Relaxed structures from a DFT study of the aqueous cleavage of the Zn-O bond of Zn(OH)(H2O)2-OZn(OH)(H2O)2 (a cluster model of an oxide of In, Ga, Zn or Sn, such as IGZO or ITO) by two HF; 3 further explicit waters, its parts already together

They can include metastable forms and fragments. Learned potentials proposed many of the starting structures.

An intermediate (2 F, 18 H, 10 O and 2 Zn atoms, singlet), relaxed in B3LYP-D4 in a continuum of water:
32
pbc="F F F"
O -0.062 -1.008 -2.031
Zn -0.767 0.644 -0.864
O -2.534 -0.547 -0.472
O -1.815 2.377 -0.101
O -0.063 0.12 0.992
Zn 0.244 -1.839 1.197
O 1.426 -2.228 -0.327
O 1.087 1.658 -1.239
O 3.002 -0.324 2.668
F 1.063 -2.214 2.905
F -1.58 -2.493 0.965
O -1.526 1.385 -2.758
O 2.913 -0.057 -0.208
O -1.838 1.447 2.449
H -0.792 -1.582 -2.307
H -3.191 -0.061 0.049
H -2.258 -1.322 0.098
H -1.617 0.7 -3.44
H -1.294 3.193 -0.164
H 1.747 -3.136 -0.415
H 1.252 1.8 -2.183
H 1.827 1.072 -0.918
H 2.325 -1.025 2.814
H 3.015 -0.197 1.697
H 0.772 0.577 1.174
H 0.544 -1.589 -1.457
H -1.936 2.208 0.87
H -2.402 1.801 -2.695
H 3.772 -0.141 -0.647
H 2.457 -0.948 -0.311
H -2.606 0.89 2.644
H -1.169 0.841 2.016

An intermediate (2 F, 18 H, 10 O and 2 Zn atoms, singlet), relaxed in B3LYP-D4 in a continuum of water:
32
pbc="F F F"
O 2.58 -1.029 -0.083
Zn 0.661 -1.499 -0.376
O -0.156 -1.637 1.462
O 0.034 -2.842 -1.56
O -0.028 0.458 -0.831
Zn 0.148 1.841 0.773
O 0.343 0.695 2.322
O 2.816 -0.258 2.451
O 3.004 1.215 -1.442
F -1.428 2.937 0.735
F 1.698 2.805 0.167
O -2.582 -2.493 -1.604
O -3.552 1.411 0.611
O -2.408 0.204 -1.54
H 2.814 -0.213 -0.618
H -1.105 -1.841 1.445
H -0.052 -0.714 1.912
H -1.593 -2.679 -1.651
H 0.446 -2.768 -2.433
H -0.108 1.028 3.11
H 1.918 0.181 2.502
H 3.463 0.454 2.564
H 2.57 1.884 -0.846
H 3.92 1.51 -1.548
H 0.481 0.801 -1.588
H 2.741 -0.766 0.871
H -2.568 -0.778 -1.56
H -2.956 -2.858 -2.419
H -4.332 1.952 0.417
H -2.798 2.054 0.698
H -2.935 0.572 -0.784
H -1.036 0.375 -1.158

An intermediate (2 F, 18 H, 10 O and 2 Zn atoms, singlet), relaxed in B3LYP-D4 in a continuum of water:
32
pbc="F F F"
O 0.066 -0.38 -1.947
Zn -0.617 1.24 -0.781
O -2.375 0.057 -0.399
O -1.343 2.766 0.261
O 0.27 0.229 1.094
Zn 0.322 -2.027 1.147
O 1.51 -1.848 -0.41
O 1.346 2.072 -1.146
O -1.394 2.035 -2.691
F 0.893 -2.056 2.981
F -1.613 -2.036 0.828
O 0.299 -4.267 1.118
O 3.008 0.273 -0.058
O -1.216 1.783 2.649
H -0.678 -0.912 -2.267
H -2.995 0.533 0.174
H -2.119 -0.776 0.106
H 1.156 -4.645 1.371
H -0.773 3.544 0.184
H 1.843 -2.691 -0.749
H 2.04 1.454 -0.781
H 1.465 2.906 -0.665
H -1.649 1.355 -3.334
H -2.192 2.572 -2.561
H 1.188 0.531 1.195
H 0.645 -1.019 -1.399
H -1.34 2.255 1.751
H 0.118 -4.63 0.236
H 3.917 0.178 -0.376
H 2.551 -0.609 -0.226
H -2.086 1.427 2.882
H -0.249 0.685 1.816

An intermediate (2 F, 18 H, 10 O and 2 Zn atoms, singlet), relaxed in B3LYP-D4 in a continuum of water:
32
pbc="F F F"
O -0.272 1.789 -0.719
Zn 0.617 0.575 0.772
O -1.21 0.575 1.903
O 2.531 0.823 -0.124
O 0.201 -1.255 -0.076
Zn -0.886 -1.276 -1.735
O -0.207 0.196 -2.823
O 2.4 0.357 -2.74
O -2.784 -0.74 -1.117
F -2.757 1.493 0.045
F -1.075 -3.02 -2.49
O -1.35 -2.195 1.885
O 1.086 2.391 1.907
O 1.605 -0.515 2.419
H -1.24 1.818 -0.493
H -0.7 0.38 -3.634
H -1.908 0.933 1.285
H 3.193 0.234 0.27
H 2.532 0.618 -1.105
H -2.813 0.161 -0.645
H 1.403 0.264 -2.859
H 2.772 -0.502 -2.989
H 1.081 -1.284 2.694
H -3.171 -1.378 -0.498
H 1.016 -1.763 -0.194
H -0.243 1.304 -1.597
H -1.439 -0.374 2.037
H -0.768 -1.982 1.103
H 2.035 2.587 1.952
H 0.791 2.35 2.831
H -2.154 -2.583 1.51
H 1.713 0.018 3.223

An intermediate (2 F, 18 H, 10 O and 2 Zn atoms, singlet), relaxed in B3LYP-D4 in a continuum of water:
32
pbc="F F F"
O 0.479 -0.138 2.142
Zn 0.826 0.999 0.404
O 1.587 2.71 1.414
O -1.135 1.78 0.525
O 0.101 -0.85 -0.714
Zn -1.807 -1.531 -0.001
O -2.067 -0.396 1.576
O 2.777 0.232 0.243
O 1.042 -2.812 1.76
F -1.33 -3.316 0.553
F 2.231 -2.136 -0.511
O -1.74 1.315 -2.13
O 0.883 1.901 -1.552
O -2.833 -1.014 -1.555
H -0.517 -0.252 2.154
H 2.549 2.829 1.348
H 1.202 3.552 1.12
H -2.33 1.821 -2.708
H -1.666 1.066 0.996
H -2.852 -0.585 2.108
H 2.704 -0.723 -0.072
H 3.328 0.692 -0.409
H 1.589 -2.669 0.949
H -0.017 -0.618 -1.649
H -1.504 1.788 -0.389
H 0.797 -1.074 2.051
H -2.18 0.413 -1.986
H 0.161 -3.067 1.393
H 1.547 1.505 -2.137
H 0.007 1.711 -1.971
H -2.746 -1.661 -2.27
H 0.914 -1.469 -0.683

The products' complex (2 F, 18 H, 10 O and 2 Zn atoms, singlet), relaxed in B3LYP-D4 in a continuum of water:
32
pbc="F F F"
O 3.27 1.233 -1.434
Zn 0.172 -1.141 -0.736
O 1.973 -1.068 -1.846
O -0.813 -1.822 -2.555
O -1.645 -1.479 0.33
Zn -1.79 1.323 2.084
O -0.28 2.758 1.977
O -2.487 1.029 0.269
O -0.866 -0.333 2.589
F 1.474 2.088 0.253
F -3.018 2.085 3.336
O 0.638 -3.203 -0.274
O 1.194 -0.469 0.993
O -0.367 0.854 -1.241
H 2.659 1.635 -0.76
H 2.493 -0.224 -1.72
H 1.824 -1.148 -2.801
H -1.536 -2.446 -2.383
H -1.225 -1.086 -3.036
H 0.426 2.544 1.291
H -3.296 1.515 0.06
H -1.404 -1.331 1.285
H -0.848 -0.519 3.537
H 4.115 1.109 -0.976
H -0.603 3.648 1.765
H 0.494 -0.422 1.719
H 1.272 -3.608 -0.888
H -0.131 -3.796 -0.274
H 1.422 0.475 0.813
H -2.189 -0.662 0.158
H 0.301 1.428 -0.793
H -1.227 1.035 -0.745

The reactants' complex (2 F, 18 H, 10 O and 2 Zn atoms, singlet), relaxed in B3LYP-D4 in a continuum of water:
32
pbc="F F F"
O 0.92 2.826 1.152
Zn 1.202 1.014 0.081
O 2.32 -0.563 -0.775
O 1.523 0.073 1.914
O -0.686 0.599 -0.37
Zn -1.337 -1.007 0.608
O -0.021 -1.986 1.679
O -3.378 -1.529 0.602
O -1.262 -2.175 -1.224
F -0.043 1.72 3.219
F 0.827 -1.559 -2.556
O -1.928 0.214 2.324
O 0.901 0.803 -3.633
O 1.873 2.146 -1.548
H 0.525 2.528 2.033
H 2.523 -1.247 -0.118
H 1.759 -1.018 -1.484
H 1 -0.805 1.865
H 1.021 0.622 2.57
H 0.385 -2.687 1.15
H -3.6 -2.33 0.099
H -3.781 -1.646 1.478
H -0.435 -1.963 -1.76
H -1.247 -3.133 -1.078
H -0.756 0.472 -1.327
H 1.738 3.3 1.368
H -1.208 0.82 2.677
H -2.671 0.797 2.107
H 0.001 1.083 -3.859
H 1.517 1.708 -2.378
H 0.809 -0.123 -3.269
H 1.509 3.045 -1.544
